Calculated properties

Task: estimate the PET-MAD-S 1.6 (machine-learned potential) result for Ba2SrSc [Pmmm].
Answer: K_0 13 GPa

Task: estimate the PET-OMAD-S (machine-learned potential) result for NaSrSb [F-43m].
Answer: K_0 22 GPa

Task: estimate the SevenNet-0 (machine-learned potential) result for Sr2ScTaO6 [P4/mmm].
Answer: K_0 150 GPa

Task: estimate the Stillinger-Weber (force field) result for Cd3Zn2S4Te [R3m].
Answer: K_0 76 GPa

Q: What does PBEsol give for NaZn2AlS4 [I-42m]?
A: The K_0 is 62 GPa.

Q: What does PBEsol give for MgAgSe2O6 [C2/m]?
A: The K_0 is 48 GPa.

Task: estimate the PBEsol result for Ti2AgPtGa2 [P-6m2].
Answer: K_0 153 GPa

Q: What does PET-OMAD-S (machine-learned potential) give for Y2TiAl9 [P-3m1]?
A: The K_0 is 81 GPa.

Q: What does PBEsol give for AgInSn [P63mc]?
A: The K_0 is 61 GPa.

Task: estimate the PET-MAD-S 1.6 (machine-learned potential) result for MgTaN2 [R-3m].
Answer: K_0 223 GPa

Q: What does MACE-MPA-0 (machine-learned potential) give for Zr4SiGe3Te2Se2 [Fmm2] (remark: doubtful: it relaxed to a cell whose proportions differ from the given one's by over 8%)?
A: The K_0 is 101 GPa.

Q: What does PBEsol give for ScTiP2 [R-3m]?
A: The K_0 is 125 GPa.